{"formula": "NaTlIn2Se4", "sg": "I422, #97", "xc": "r2SCAN+rVV10", "magnetic moment [μB per atom]": 0.00}
{"formula": "ordered MgIn0.5Ga0.5", "sg": "Pmmm, #47", "xc": "r2SCAN", "magnetic moment [μB per atom]": 0.00}
{"formula": "Ca2FeN2", "sg": "C2/m, #12", "xc": "r2SCAN", "magnetic moment [μB per atom]": 0.00}
{"formula": "NeIr4P12", "sg": "Im-3, #204", "xc": "r2SCAN", "magnetic moment [μB per atom]": 0.00}
{"formula": "Tl3SbS3", "sg": "R3m, #160", "xc": "r2SCAN+rVV10", "magnetic moment [μB per atom]": 0.00}
{"formula": "La2(CN2)NCl", "sg": "Cmmm, #65", "xc": "r2SCAN", "magnetic moment [μB per atom]": 0.00}
{"formula": "HfBeB", "sg": "I41md", "xc": "r2SCAN", "magnetic moment [μB per atom]": 0.00}
{"formula": "LiOH", "sg": "P4/nmm, #129", "xc": "r2SCAN+rVV10", "magnetic moment [μB per atom]": 0.00}
{"formula": "KBiMo2O8", "sg": "I222, #23", "xc": "r2SCAN", "magnetic moment [μB per atom]": 0.00}
{"formula": "CsSiBr3", "sg": "P2_1/m, #11", "xc": "r2SCAN+rVV10", "magnetic moment [μB per atom]": 0.00}
{"formula": "Li3TlP", "sg": "P-3m1", "xc": "r2SCAN", "magnetic moment [μB per atom]": 0.00}
{"formula": "RbAsS2", "sg": "Cc, #9", "xc": "rev-vdW-DF2", "magnetic moment [μB per atom]": 0.00}